First-principles data

[PBE+D3(BJ)] wurtzite CdSe [P6₃mc], (101̄0)-oriented surface, slab thickness = 3.8 Å: VBM depth below vacuum = 5.53 eV [measured: CdSe (wurtzite, P63mc): ionisation energy 6.62 eV (photothreshold)]
[DFT-PBE] TiSTe, ultrathin sheet (remark: doubtful: the gap is so narrow that the bands may be crossed or inverted): calculated electronic band gap = 0.08 eV
[DFT-PBEsol] ordered Ge₁.₅Si₁.₅N₄ [C2], Sb_Ge (site 1 of 2), 1-in-6 replacement: ΔE_sub = 3.39 eV
[DFT-PBEsol] SiC [Pmma], (100)-oriented surface, slab thickness = 6.0 Å: E_surf = 1.99 J/m^2 [measured: SiC (hexagonal, P63mc): mean surface energy 3 J/m²]
[DFT-PBE] Mg₆SeS₂Te₃ [P6̄2m]: mean atomic volume = 22.8 Å3/atom
[DFT-r2SCAN] NaCl-type NaH: calculated lowest direct bandgap = 5.264 eV
[DFT-PBE] Sr₃Li [Fm3̄m] (remark: doubtful): direction-averaged Drude plasma frequency = 2.915 eV
[DFT-PBE] WMoSe4 [P-6m2], Ta substituting for W, 1 in 4 (remark: doubtful: the moment doesn't fit the electron count, so bands are partly filled on this k-mesh): total spin moment per cell = 0.578 Bohr magnetons, largest atomic spin magnetic moment = 0.148 Bohr magnetons